Computed values

| Crystal | Symmetry | Case | Method | Remark | Result |
|---|---|---|---|---|---|
| VNb7 | I4/mmm | neutral Vac_{V}, 32 atoms per supercell | r²SCAN | - | N(E) within ~0.4 eV of EF 1.360 states/eV per atom |
| Ga2AuRh4Fe | P4/mmm | neutral Fe_{Au}, 32-atom supercell, referenced to the pure elements | WC | doubtful: it includes the strain energy of another functional's geometry | E_f -0.60 eV |
| InAl3As4 | P-4m2 | neutral Al vacancy (site 1 of 3), 32-atom cell, from the pure elements | PET-MAD-S 1.6 (machine-learned potential) | - | E_f 4.29 eV |
| Mo4ZrY | F-43m | - | r²SCAN | - | lattice constant a 7.690 Å |
| FeTa (110) | Pm-3m | film 6.4 angstroms in thickness | HSE06 | - | net magnetization 0.48 μB per atom |
| Sn2Ge3S2Se3 (010) | Cm | film 4.0 angstroms in thickness | HSE06 | - | IP 5.28 eV |
| Ni2ZrSi2 (100) | I4/mmm | film 11.2 angstroms in thickness | LDA | - | electron work function 4.81 eV |
| Ag2SnS2Se | Cmc21 | - | GGA-PBEsol | - | formation energy from the elements -0.23 eV atom⁻¹ |